With DFT-r2SCAN, we obtain for NbSn$_2$ [I4/mcm] a density of states N(E) averaged over approximately E$_F$ ± 0.2 eV of 0.581 states/eV per atom. Calculations on TiW [P2$_1$/m] with DFT-HSE06 yield a density of states N(E) averaged over approximately E$_F$ ± 0.2 eV of 0.811 states/eV per atom and an average Fermi velocity of 4.022 10⁵ m/s. With r²SCAN+rVV10, we obtain for BaAl$_2$ [Fd-3m] a density of states N(E) averaged over approximately E$_F$ ± 0.2 eV of 0.513 states/eV per atom. With DFT-r2SCAN, we obtain for Ba2LuZrO6 [C2/m] a density of states N(E) averaged over approximately E$_F$ ± 0.2 eV of 1.036 states/eV per atom.